Calculated properties

Within LAK on r2SCAN geometries, an O atom (bonded to 1 In, 1 Ga and 1 Zn at 1.91 to 2.05 Å) in reduced-density amorphous InGaZnO4 (ρ = 4.75 g cm⁻³) (defect-free quenched configuration #7) (remark: such values missed their lab check; a learned potential made the glass) is found to have a quadrupole coupling C_Q of ¹⁷O of 4.67 MHz.
An O atom (bonded to 1 In and 2 Ga; 3.50 Å from the defect) at an O vacancy holding one H (charge -1; as H on metal; the missing O was bonded to 2 In and 1 Ga; nearest metals Ga at 1.8 Å, In at 2.2 Å, In at 2.2 Å, Ga at 3.4 Å and In at 3.5 Å) in a-InGaZnO (In:Ga:Zn = 2:3:1) was studied in DFT (r2SCAN) (remark: such values missed their lab check; a learned potential made the glass; it may ionize in a larger cell; metals trap two of the electrons, and in HSE06 such forms are almost never as stable as charge +1; includes a lasting rearrangement of the glass), where its quadrupole coupling C_Q of ¹⁷O equals 5.74 MHz and its field-gradient asymmetry η equals 0.23.
Within LAK on r2SCAN geometries, an O atom (bonded to 4 In at 2.15 to 2.27 Å) in a-InGaZnO (In:Ga:Zn = 3:1:2) (defect-free quenched configuration #3) (remark: such values missed their lab check; a learned potential made the glass) is found to have a quadrupole coupling C_Q of ¹⁷O of 3.26 MHz.
Within DFT (r2SCAN), an O atom (bonded to 1 In, 1 Ga and 2 Zn; 3.93 Å from the defect) at interstitial H (charge -1; as H on metal; nearest metals Ga at 1.7 Å, Zn at 1.7 Å, Ga at 2.5 Å, Zn at 2.7 Å and Ga at 3.0 Å) in a-InGaZnO (In:Ga:Zn = 1:2:1) (remark: such values missed their lab check; a learned potential made the glass; usually not the lowest form at this charge; includes a lasting rearrangement of the glass) is found to have a quadrupole coupling C_Q of ¹⁷O of 3.03 MHz and a field-gradient asymmetry η of 0.74.
An O atom (bonded to 3 In; 1.64 Å from the defect) at interstitial H (charge +1; as a hydroxyl; nearest metals In at 2.6 Å, Zn at 2.7 Å, In at 2.7 Å, In at 2.7 Å and In at 2.8 Å) in a-InGaZnO (In:Ga:Zn = 2:1:2) was studied in HSE06 on r2SCAN geometries (remark: such values missed their lab check; a learned potential made the glass; the sign means little, as η is near 1), where its quadrupole coupling C_Q of ¹⁷O equals 4.68 MHz.
Within DFT (r2SCAN), an O atom (bonded to 2 Ga and 1 Zn; 3.06 Å from the defect) at an O vacancy (charge 0; the missing O was bonded to 2 Ga and 2 Zn; nearest metals Ga at 1.6 Å, Ga at 1.7 Å, Zn at 2.6 Å, Zn at 2.8 Å and Zn at 3.3 Å) in amorphous gallium zinc oxide with an atomic Ga:Zn ratio of 1:2 (remark: such values missed their lab check; a learned potential made the glass; includes a lasting rearrangement of the glass) is found to have a quadrupole coupling C_Q of ¹⁷O of 5.40 MHz and a field-gradient asymmetry η of 0.39.
An O atom (bonded to 2 In and 1 Ga; 3.85 Å from the defect) at interstitial H (charge -1; as a hydroxyl; nearest metals Ga at 2.3 Å, In at 2.6 Å, Ga at 2.7 Å, In at 3.0 Å and Ga at 3.5 Å) in amorphous indium gallium oxide with an atomic In:Ga ratio of 2:1 was studied in DFT (r2SCAN) (remark: such values missed their lab check; a learned potential made the glass; it may ionize in a larger cell; metals trap two of the electrons, and in HSE06 such forms are almost never as stable as charge +1; includes a lasting rearrangement of the glass), where its quadrupole coupling C_Q of ¹⁷O equals 5.44 MHz and its field-gradient asymmetry η equals 0.86.
Within DFT (r2SCAN), an O atom (bonded to 3 In and 1 Zn; 3.03 Å from the defect) (the higher in coupling of 2 such) at interstitial H (charge -1; as H on metal; nearest metals Zn at 1.7 Å, In at 1.8 Å, Zn at 3.0 Å, In at 3.2 Å and In at 3.3 Å) in amorphous indium zinc oxide with an atomic In:Zn ratio of 2:1 (remark: such values missed their lab check; a learned potential made the glass; usually not the lowest form at this charge) is found to have a quadrupole coupling C_Q of ¹⁷O of 4.95 MHz and a field-gradient asymmetry η of 0.51.
An O atom (bonded to 4 In; 3.93 Å from the defect) at interstitial H (charge +1; as a hydroxyl; nearest metals In at 2.5 Å, In at 2.6 Å, In at 2.8 Å, In at 2.9 Å and In at 2.9 Å) in amorphous In-Ga oxide (In:Ga = 3:1) was studied in LAK on r2SCAN geometries (remark: such values missed their lab check; a learned potential made the glass), where its quadrupole coupling C_Q of ¹⁷O equals 3.94 MHz.
Within LAK on r2SCAN geometries, an O atom (bonded to 1 In, 2 Ga and 1 Zn at 1.94 to 2.28 Å) in amorphous In-Ga-Zn oxide (In:Ga:Zn = 1:3:2) (defect-free, quenched sample 4) (remark: such values missed their lab check; a learned potential made the glass) is found to have a quadrupole coupling C_Q of ¹⁷O of -2.15 MHz.
An O atom (bonded to 2 Ga and 1 Zn at 1.81 to 2.04 Å) in amorphous Ga-Zn oxide (Ga:Zn = 2:1) (defect-free, quenched sample 1) was studied in DFT (r2SCAN) (remark: such values missed their lab check; a learned potential made the glass; the sign means little, as η is near 1), where its quadrupole coupling C_Q of ¹⁷O equals -5.34 MHz and its field-gradient asymmetry η equals 0.99.
An O atom (bonded to 2 Ga at 1.80 to 1.81 Å) in amorphous gallium zinc oxide with an atomic Ga:Zn ratio of 1:1 (defect-free quenched configuration #1) was studied in DFT (r2SCAN) (remark: such values missed their lab check; a learned potential made the glass; the sign means little, as η is near 1), where its quadrupole coupling C_Q of ¹⁷O equals 4.20 MHz and its field-gradient asymmetry η equals 0.90.
Within LAK on r2SCAN geometries, an O atom (bonded to 3 Ga; 2.88 Å from the defect) at interstitial H (charge +1; as a hydroxyl; nearest metals Ga at 2.3 Å, Ga at 2.4 Å, Ga at 2.4 Å, Ga at 2.8 Å and Ga at 3.0 Å) in amorphous Ga2O3 (remark: such values missed their lab check; a learned potential made the glass) is found to have a quadrupole coupling C_Q of ¹⁷O of 4.02 MHz.
Within LAK on r2SCAN geometries, an O atom (bonded to 1 In, 1 Ga and 1 Zn at 1.86 to 2.19 Å) in a-InGaZnO (In:Ga:Zn = 2:2:1) (defect-free quenched configuration #8) (remark: such values missed their lab check; a learned potential made the glass) is found to have a quadrupole coupling C_Q of ¹⁷O of 5.60 MHz.
Within HSE06 on r2SCAN geometries, an O atom (bonded to 4 In; 3.70 Å from the defect) at interstitial H (charge -1; as a hydroxyl; nearest metals In at 2.7 Å, In at 2.8 Å, In at 2.8 Å, In at 2.8 Å and In at 2.9 Å) in amorphous indium zinc oxide with an atomic In:Zn ratio of 5:1 (remark: such values missed their lab check; a learned potential made the glass; metals trap two of the electrons, and in HSE06 such forms are almost never as stable as charge +1; includes a lasting rearrangement of the glass) is found to have a quadrupole coupling C_Q of ¹⁷O of 1.84 MHz.
Within HSE06 on r2SCAN geometries, an O atom (bonded to 1 Ga and 3 Zn; 2.73 Å from the defect) at an O vacancy holding one H (charge -1; as H on metal; the missing O was bonded to 1 In, 2 Ga and 1 Zn; nearest metals Ga at 1.7 Å, Ga at 1.7 Å, Zn at 1.9 Å, In at 2.6 Å and Ga at 3.2 Å) in a-InGaZnO (In:Ga:Zn = 1:3:6) (remark: such values missed their lab check; a learned potential made the glass; metals trap two of the electrons, and in HSE06 such forms are almost never as stable as charge +1) is found to have a quadrupole coupling C_Q of ¹⁷O of -3.03 MHz.
Within HSE06 on r2SCAN geometries, an O atom (bonded to 1 In, 1 Ga and 1 Zn; 3.90 Å from the defect) at interstitial H (charge +1; as a hydroxyl; nearest metals In at 2.6 Å, In at 2.8 Å, Ga at 2.8 Å, In at 2.9 Å and Ga at 3.1 Å) in a-InGaZnO (In:Ga:Zn = 2:1:1) (remark: such values missed their lab check; a learned potential made the glass) is found to have a quadrupole coupling C_Q of ¹⁷O of 5.47 MHz.
An O atom (bonded to 4 Zn; 3.56 Å from the defect) at interstitial H (charge +1; as a hydroxyl; nearest metals Zn at 2.4 Å, Zn at 2.4 Å, Zn at 2.6 Å, Zn at 2.8 Å and Zn at 2.8 Å) in amorphous gallium zinc oxide with an atomic Ga:Zn ratio of 1:5 was studied in DFT (r2SCAN) (remark: such values missed their lab check; a learned potential made the glass; includes a lasting rearrangement of the glass), where its quadrupole coupling C_Q of ¹⁷O equals -3.96 MHz and its field-gradient asymmetry η equals 0.65.
An O atom (neighbours Zn at 1.94 Å (which has 4 O), Ga at 1.99 Å (5 O), In at 2.19 Å (6 O), In at 2.37 Å (6 O); 1.52 Å from the defect) at an O vacancy (charge +2; the missing O was bonded to 3 In and 1 Zn; nearest metals Zn at 2.1 Å, In at 2.2 Å, In at 2.3 Å, In at 2.3 Å and Ga at 3.4 Å) in a-InGaZnO (In:Ga:Zn = 10:1:1) was studied in DFT (r2SCAN) (remark: such values missed their lab check; a learned potential made the glass), where its quadrupole coupling C_Q of ¹⁷O equals -2.08 MHz and its field-gradient asymmetry η equals 0.83.
An O atom (bonded to 2 In and 1 Zn at 1.98 to 2.09 Å) in amorphous In-Zn oxide (In:Zn = 1:1) (defect-free, quenched sample 2) was studied in r2SCAN with semicore states (remark: such values missed their lab check; a learned potential made the glass), where its quadrupole coupling C_Q of ¹⁷O equals 5.26 MHz.
Within HSE06 on r2SCAN geometries, an O atom (neighbours Zn at 1.92 Å (which has 4 O), Zn at 1.94 Å (4 O), Zn at 1.96 Å (4 O), In at 2.17 Å (6 O); 2.98 Å from the defect) at an O vacancy (charge 0; the missing O was bonded to 2 In and 2 Zn; nearest metals In at 1.7 Å, Zn at 2.1 Å, In at 2.2 Å, Zn at 2.6 Å and Ga at 3.2 Å) in amorphous In-Ga-Zn oxide (In:Ga:Zn = 3:1:1) (remark: such values missed their lab check; a learned potential made the glass) is found to have a quadrupole coupling C_Q of ¹⁷O of 2.11 MHz and a field-gradient asymmetry η of 0.30.
An O atom (bonded to 4 Zn; 2.96 Å from the defect) at an O vacancy holding two H (charge 0; as two H on metals; the missing O was bonded to 1 In and 3 Zn; nearest metals Zn at 2.0 Å, Zn at 2.1 Å, In at 2.4 Å, Zn at 2.6 Å and Zn at 2.6 Å) in amorphous indium zinc oxide with an atomic In:Zn ratio of 1:5 was studied in HSE06 on r2SCAN geometries (remark: such values missed their lab check; a learned potential made the glass), where its quadrupole coupling C_Q of ¹⁷O equals 2.33 MHz.
Within HSE06 on r2SCAN geometries, an O atom (bonded to 1 In, 1 Ga and 1 Zn; 3.31 Å from the defect) at an O vacancy (charge +2; the missing O was bonded to 1 In, 1 Ga and 2 Zn; nearest metals Zn at 2.3 Å, Zn at 2.3 Å, Ga at 2.9 Å, Ga at 3.2 Å and In at 3.7 Å) in amorphous In-Ga-Zn oxide (In:Ga:Zn = 4:2:3) (remark: such values missed their lab check; a learned potential made the glass; includes a lasting rearrangement of the glass) is found to have a quadrupole coupling C_Q of ¹⁷O of 5.69 MHz.
An O atom (bonded to 2 In and 2 Zn; 2.41 Å from the defect) at interstitial H (charge +1; as a hydroxyl; nearest metals Zn at 2.4 Å, Zn at 2.6 Å, In at 2.7 Å, In at 2.9 Å and Zn at 3.0 Å) in a-InGaZnO (In:Ga:Zn = 5:1:6) was studied in HSE06 on r2SCAN geometries (remark: such values missed their lab check; a learned potential made the glass), where its quadrupole coupling C_Q of ¹⁷O equals -4.21 MHz.
An O atom (bonded to 1 In and 2 Zn; 3.58 Å from the defect) at an O vacancy (charge 0; the missing O was bonded to 2 Ga and 1 Zn; nearest metals Ga at 1.6 Å, Ga at 1.6 Å, Zn at 2.4 Å, Zn at 3.2 Å and Zn at 3.6 Å) in amorphous In-Ga-Zn oxide (In:Ga:Zn = 1:1:2) was studied in HSE06 on r2SCAN geometries (remark: such values missed their lab check; a learned potential made the glass), where its quadrupole coupling C_Q of ¹⁷O equals 3.81 MHz.
An O atom (bonded to 1 In and 2 Ga at 1.84 to 2.10 Å) (the lower in coupling of 2 such) in amorphous indium gallium oxide with an atomic In:Ga ratio of 1:5 (defect-free quenched configuration #2) was studied in HSE06 on r2SCAN geometries (remark: such values missed their lab check; a learned potential made the glass), where its quadrupole coupling C_Q of ¹⁷O equals 3.23 MHz.
Within DFT (r2SCAN), an O atom (bonded to 3 In; 3.20 Å from the defect) at interstitial H (charge +1; as a hydroxyl; nearest metals In at 2.5 Å, In at 2.5 Å, In at 2.6 Å, In at 2.7 Å and In at 2.8 Å) in amorphous In2O3 (remark: such values missed their lab check; a learned potential made the glass) is found to have a quadrupole coupling C_Q of ¹⁷O of 4.35 MHz and a field-gradient asymmetry η of 0.40.
An O atom (bonded to 4 In at 2.09 to 2.24 Å) in a-InGaZnO (In:Ga:Zn = 5:1:3) (defect-free quenched configuration #2) was studied in HSE06 on r2SCAN geometries (remark: such values missed their lab check; a learned potential made the glass), where its quadrupole coupling C_Q of ¹⁷O equals 2.13 MHz.